transition-state theory on HSE06-D3(BJ)//r2SCAN+rVV10 with a ωB97M-V cluster correction gives the etch step (*Si)3Si• + COF2(g) → (*Si)3SiF + COF(g) (the dangling bond taking F from COF2) on Si(111) with a single hydrogen atom chemisorbed on each first-layer silicon atom (cell area 1.15 nm²) (remark: r2SCAN+rVV10 missed its lab check on barriers; a lower path may exist; semilocal DFT tends to lower or remove radicals' barriers) a log10 reaction rate (s⁻¹ per free site, from gas, 1 Torr, 25 °C) of -19.1, a log10 reaction rate (s⁻¹ per free site, from gas, 1 Torr, 250 °C) of -9.6, a log10 reaction rate (s⁻¹ per free site, from gas, 1 Torr, 600 °C) of -4.4, a base-10 logarithm of the first-order rate constant in s⁻¹ for reaction of the adsorbed reactant at 25 °C of -10.8 and a base-10 logarithm of the first-order rate constant in s⁻¹ for reaction of the adsorbed reactant at 250 °C of -0.6.

transition-state theory on rev-vdW-DF2//r2SCAN+rVV10 gives the etch step (*O)3Si(NH2) + HF(g) → (*O)2SiF(NH2) + *OH (HF breaking the Si-O back bond) on α-cristobalite SiO₂ cut along the (101) plane and hydroxylated to 4.9 Q³ Si–OH groups per nm² (cell area 1.63 nm²) (remark: r2SCAN+rVV10 missed its lab check on barriers; a higher saddle may lie on the way) a log10 reaction rate (s⁻¹ per free site, from gas, 1 Torr, 250 °C) of -3.9, a log10 reaction rate (s⁻¹ per free site, from gas, 1 Torr, 600 °C) of -1.5, a base-10 logarithm of the first-order rate constant in s⁻¹ for reaction of the adsorbed reactant at 25 °C of -11.0, a base-10 logarithm of the first-order rate constant in s⁻¹ for reaction of the adsorbed reactant at 250 °C of -0.9 and a base-10 logarithm of the first-order rate constant in s⁻¹ for reaction of the adsorbed reactant at 600 °C of 4.5.

transition-state theory on r2SCAN+rVV10 gives the etch step (*Ge)(*GeH)(*Si)Si(OH) + H2O(g) → (*GeH)(*Si)Si(OH)2 + *GeH (H2O breaking the Si-Ge back bond) on Si0.5Ge0.5(100), with OH on each dimer's Si and H on its Ge, on alternate sides of the row (at the Si that starts bonded to O at 1.66, Si at 2.36, Ge at 2.39 and Ge at 2.47 Å, whose 2.39 Å bond breaks, 1.22 nm² cell) (remark: this method missed its lab check on barriers; one random arrangement of the alloy) a log10 reaction rate (s⁻¹ per free site, from gas, 1 Torr, 25 °C) of -13.4, a log10 reaction rate (s⁻¹ per free site, from gas, 1 Torr, 250 °C) of -7.1, a log10 reaction rate (s⁻¹ per free site, from gas, 1 Torr, 600 °C) of -3.7, a base-10 logarithm of the first-order rate constant in s⁻¹ for reaction of the adsorbed reactant at 25 °C of -13.2, a base-10 logarithm of the first-order rate constant in s⁻¹ for reaction of the adsorbed reactant at 250 °C of -2.5 and a base-10 logarithm of the first-order rate constant in s⁻¹ for reaction of the adsorbed reactant at 600 °C of 3.3.